DFT results

Calculations on the aqueous cleavage of the Ga-O bond of Ga(OH)2(H2O)-OGa(OH)2(H2O) (a cluster model of Ga2O3) by H2SO4 (3 further explicit waters, etchant at 1 mol/L, its parts already together, a path on which the metal first binds the new group) with ωB97M-V/C-PCM//B3LYP-D4 (remark: this method missed its lab check; the change with temperature is unreliable; the metal has fewer neighbors than in many solids, so may react far more easily than its film; the metal may hold too few waters; ωB97M-V's barriers on metals are below measured ones; forms with a further bridge, which can be much lower, were left out) yield a log10 of the Eyring rate per bond in s⁻¹ (80 °C, 1 mol/L of preassociated etchant) of 2.8 and a log10 of the Eyring rate per bond in s⁻¹ (160 °C, 1 mol/L of preassociated etchant) of 4.6.

With r2SCAN-D4/SMD//B3LYP-D4, we obtain for the breaking of the In-As bond in a cluster model of InAs, In(OH)₂(H₂O)-AsH₂, on reaction with HBr in the aqueous phase (extra explicit H2O: 3, etchant: 1 mol/L, preassociated, pathway: metal binds incoming ligand first) (remark: this method missed its lab check; the change with temperature is unreliable; the metal has fewer neighbors than in many solids, so may react far more easily than its film; the metal may hold too few waters; ωB97M-V's barriers on metals are below measured ones) a log10 of the Eyring rate per bond in s⁻¹ (80 °C, 1 mol/L of preassociated etchant) of -0.7.

Calculations on the aqueous cleavage of the Ge-Ge bond of Ge(GeH3)(OH)2-GeH3 (a cluster model of germanium) by acid hydrolysis with H3O⁺ (adduct-free direct pathway, 1 M etchant, 3 added explicit waters) with ωB97M-V/C-PCM//B3LYP-D4 (remark: this method missed its lab check; the change with temperature is unreliable; probably too high, as the hydronium must stay beside the bond; ωB97M-V's barriers for Ge and SiGe are far above those from measured etch rates) yield a log10 of the Eyring rate per bond in s⁻¹ (80 °C, 1 mol/L of etchant) of -16.6 and a log10 of the Eyring rate per bond in s⁻¹ (160 °C, 1 mol/L of etchant) of -13.1.

Calculations on the Si(NH₂)₂(OH)-NHSiH₃ + N(CH₃)₄⁺/OH⁻ reaction in water (Si–N cleavage, silicon nitride cluster model) (with 3 extra water molecules treated explicitly, 1 mol L⁻¹ preassembled etchant, via an associative pathway) with ωB97M-V/C-PCM//B3LYP-D4 (remark: this method missed its lab check; the change with temperature is unreliable; ωB97M-V's Si-N barriers are far below those from measured etch rates) yield a log10 of the Eyring rate per bond in s⁻¹ (80 °C, 1 mol/L of preassociated etchant) of 2.8.

Calculations on the Si(SiH₃)₂(OH)-H + CH3COOOH reaction (Si-H oxidation in water, cluster model of Si) (reactants plus 3 explicit H2O, etchant conc. 1 M, multistep oxidative route) with ωB97M-V/C-PCM//B3LYP-D4 (remark: this method missed its lab check; the change with temperature is unreliable) yield a log10 of the Eyring rate per bond in s⁻¹ (80 °C, 1 mol/L of etchant) of -4.3.

With PBE0-D3(BJ)/SMD//B3LYP-D4, we obtain for the aqueous cleavage of the Si-O bond of Si(OH)2-O in the ring Si(OH)2O(SiH2O)3 (a cluster model of SiO2) by H3PO4 (1 M etchant, 3 more waters treated explicitly, associative channel) (remark: this method missed its lab check; the change with temperature is unreliable) a log10 of the Eyring rate per bond in s⁻¹ (80 °C, 1 mol/L of etchant) of 0.3 and a log10 of the Eyring rate per bond in s⁻¹ (160 °C, 1 mol/L of etchant) of 0.4.

Calculations on the aqueous cleavage of the Ge-H bond of Ge(GeH3)3-H (a cluster model of germanium) by OH⁻ (3 further explicit waters, etchant at 1 mol/L, direct path with no adduct) with ωB97M-V/C-PCM//B3LYP-D4 (remark: this method missed its lab check; the change with temperature is unreliable; rough, as its top isn't a saddle; ωB97M-V's barriers for Ge and SiGe are far above those from measured etch rates) yield a log10 of the Eyring rate per bond in s⁻¹ (80 °C, 1 mol/L of etchant) of -8.8.

With ωB97M-V/C-PCM//B3LYP-D4, we obtain for the breaking of the Ge-O bond in a cluster model of GeO₂, GeF₃-OGe(OH)₃, on reaction with H₃PO₄ in the aqueous phase (1 M etchant, 3 more waters treated explicitly, associative channel) (remark: this method missed its lab check; the change with temperature is unreliable) a log10 of the Eyring rate per bond in s⁻¹ (80 °C, 1 mol/L of etchant) of 3.8 and a log10 of the Eyring rate per bond in s⁻¹ (160 °C, 1 mol/L of etchant) of 5.4.

With r2SCAN-D4/SMD//B3LYP-D4, we obtain for the breaking of the Ge-O bond in a cluster model of GeO₂, Ge(OGeH₃)(OH)₂-OGeH₃, on reaction with HF in the aqueous phase (1 M etchant, 3 more waters treated explicitly, associative channel) (remark: this method missed its lab check; the change with temperature is unreliable) a log10 of the Eyring rate per bond in s⁻¹ (80 °C, 1 mol/L of etchant) of 6.4.

With PBE0-D3(BJ)/SMD//B3LYP-D4, we obtain for the hydrolysis of the Si-Si bond in Si(OH)₃-SiH₃ (a cluster model of silicon) in aqueous solution (microsolvated by 2 additional waters, in pure water, associative channel) (remark: this method missed its lab check; the change with temperature is unreliable) a log10 of the Eyring rate per bond in s⁻¹ (80 °C, in pure water) of -2.3 and a log10 of the Eyring rate per bond in s⁻¹ (160 °C, in pure water) of -1.0.

Calculations on aqueous Si–N bond hydrolysis in the silicon nitride model cluster Si(NHSiH₃)₂F-NHSiH₃ with assistance from H₂PO₄⁻ (1 M etchant, 3 more waters treated explicitly, associative channel) with PBE0-D3(BJ)/SMD//B3LYP-D4 (remark: this method missed its lab check; the change with temperature is unreliable; ωB97M-V's Si-N barriers are far below those from measured etch rates) yield a log10 of the Eyring rate per bond in s⁻¹ (80 °C, 1 mol/L of etchant) of 4.9 and a log10 of the Eyring rate per bond in s⁻¹ (160 °C, 1 mol/L of etchant) of 4.5.

Calculations on the wet-etch step in which HF and H₃O⁺ in water jointly break the Si-O bond of the SiO₂ cluster model Si(OH)F₂-OSi(OH)₃ (with 3 extra water molecules treated explicitly, 1 mol L⁻¹ preassembled etchant, via an associative pathway) with ωB97M-V/C-PCM//B3LYP-D4 (remark: this method missed its lab check; the change with temperature is unreliable) yield a log10 of the Eyring rate per bond in s⁻¹ (80 °C, 1 mol/L of preassociated etchant) of 4.3.